optB86b-vdW gives the (10-17) surface of rhombohedral BiI3 (R-3) a surface energy per unit area of 0.22 J m⁻². r2SCAN+rVV10 predicts that the (111) surface of LiMgPdSn (F-43m) has a surface energy per unit area of 1.00 J m⁻².